Calculated properties

compound; symmetry; method; remark; maximum zone-center phonon frequency (no LO-TO splitting) [cm^-1]
MgCa4Sr; P4/mmm, No. 123; HSE06; without LO-TO splitting; 189
SrCs2ClI3; Immm, No. 71; PBEsol; without LO-TO splitting; 246
Sc2NaRbS4; P-6m2, No. 187; PET-MAD-S 1.6+D3(BJ) (machine-learned potential); without LO-TO splitting; 381
KSbTe2; R3m; r²SCAN; without LO-TO splitting; 157